{"formula": "InGaZnO4 (R3m) with La on 25% of the Zn sites (3.1×10²¹ cm⁻³)", "case": "crystal with Ga and Zn in separate layers, periodic array of neutral dopants, at the undoped r2SCAN lattice, no spin-orbit coupling", "xc": "LAK on r2SCAN geometries", "remark": "not checked against measurements", "Fermi energy above the conduction band edge for jellium doping of the pure host to the same electron density [eV]": 1.961}
{"formula": "elementary step CCN* + * → C2* + N* on θ-CuAl2(001) with Al termination", "xc": "harmonic transition-state theory on optB88-vdW//rev-vdW-DF2", "remark": "the same calculation in rev-vdW-DF2 missed its lab check on barriers", "log10 of the forward rate constant in s⁻¹ at 200 °C": -5.2, "log10 of the forward rate constant in s⁻¹ at 300 °C": -2.0, "log10 of the forward rate constant in s⁻¹ at 400 °C": 0.2, "log₁₀(k_−1/s⁻¹), reverse step, per site with θ = 1 for each reacting adsorbate, T = 300 °C": -4.2}
{"formula": "Y- and Nb-codoped o-HfO2 (Pca2₁), Y at 6.25% and Nb at 6.25% of the cation sublattice", "case": "no applied stress, Hf28Y2Nb2O64 quasirandom supercell (one configuration), homogeneous reversal via polar-spacer layer interchange", "xc": "LDA", "remark": "not checked against measurements; another path to the same state is lower", "polarization reversal barrier [meV per formula unit]": 125.9}
{"formula": "outward diffusion of B at the Al-terminated Al3Ta(110) surface", "case": "1.4 B atoms/nm², from its most stable site 2.15 to 5 Å deep to that up to 2.15 Å deep", "xc": "r2SCAN+rVV10 + harmonic transition-state theory on rescaled rev-vdW-DF2 geometries and vibrations", "remark": "not checked against measurements", "lg(k/s⁻¹) at 200 °C": -11.9, "lg(k/s⁻¹) at 300 °C": -7.5, "lg(k/s⁻¹) at 400 °C": -4.4}
{"formula": "cubic Pt", "sg": "No. 225", "case": "under (110)[001] shear, all other stress components relaxed", "xc": "r²SCAN", "remark": "a lower, probably false magnetic state was set aside; sensitive to the electronic smearing; past the first instability in r2SCAN", "τ_true at shear strain γ = 17.5% [GPa]": 4.59}
{"formula": "the reaction CH2CCH2* → CH2CCH* + H* on N-terminated ε-TaN(10-11)", "xc": "RPBE//rev-vdW-DF2", "Ea from the adsorbed reactant [eV]": 0.46, "apparent activation barrier, referenced to the gas-phase reactant [eV]": -1.87}
{"formula": "HI* + F* → HF* + I* on Ru(0001)", "xc": "r2SCAN+rVV10//rev-vdW-DF2", "remark": "not checked against measurements", "reaction energy for separately adsorbed reactants and products [eV]": -1.69}
{"formula": "P42/nmc tetragonal HfO2 containing 3.12% gadolinium and 3.12% tantalum on the metal sites", "case": "cell and ions relaxed to zero stress, single Hf30GdTaO64 SQS cell", "xc": "HSE06", "remark": "not checked against measurements; the tetragonal cell is distorted, and is tetragonal only on average; 4f levels left out", "computed bandgap energy (counting any defect levels) [eV]": 5.67}
{"formula": "one Pb atom on free-standing single-layer h-BN with a one-ring hole of six atoms, mono-H-terminated at its 6 rim atoms", "case": "at the top of the penetration barrier", "xc": "r2SCAN+rVV10", "out-of-plane distance from the center plane of the sheet [Å]": 0.10, "atoms-in-molecules (AIM) charge on Pb [e]": 0.28, "Hirshfeld moment on Pb [Bohr magnetons]": 0.00, "total magnetic moment [Bohr magnetons]": 0, "minimum Pb–H separation [Å]": 2.10, "minimum Pb–N separation [Å]": 2.63}
{"formula": "non-crystalline In–Ga–Zn oxide with [In]:[Ga]:[Zn] = 1:1:2", "case": "O atom (bonded to 1 Ga and 3 Zn; 2.78 Å from the defect) at an O vacancy holding one H (charge +1; as H on metal; the missing O was bonded to 1 In, 1 Ga and 2 Zn; nearest metals Zn at 1.6 Å, In at 2.0 Å, Ga at 2.5 Å, Zn at 3.1 Å and Zn at 3.3 Å)", "xc": "r²SCAN", "remark": "such values missed their lab check; a learned potential made the glass; includes a lasting rearrangement of the glass", "¹⁷O quadrupolar coupling constant C_Q [MHz]": 2.53, "quadrupolar asymmetry parameter ηQ": 0.73}
{"formula": "clean (111) facet of Cu", "case": "reaction C5H4N* + H2O → pyridine + OH* at a full inhibitor layer of pyridine (bound by pyridine → C5H4N* + ½ H2; 4.7 per nm²), in-plane cell area 1.48 nm², pressure of the gas 10 Pa", "xc": "transition-state theory on optB88-vdW//r2SCAN+rVV10", "remark": "r2SCAN+rVV10 missed its lab check on layers' densities and losses", "Arrhenius activation energy for product desorption into the gas phase at 250 °C [eV]": 0.63, "base-10 logarithm of the product desorption rate constant in s⁻¹ at 250 °C": 11.3}
{"formula": "native copper oxide modeled as Cu2O(100) with 5.6 bridging OH nm⁻²", "case": "reaction HfCp2Cl2 → Hf(C5H5)2Cl* + Cl* (HfCp2Cl2 = dichlorobis(cyclopentadienyl)hafnium), surface cell area 1.43 nm²", "xc": "HSE06-D3(BJ)//r2SCAN+rVV10", "remark": "r2SCAN+rVV10 missed its lab check on barriers", "ΔE‡ (from the adsorbed state) [eV]": 0.39, "apparent barrier (transition state vs. separated reactants) [eV]": -1.06}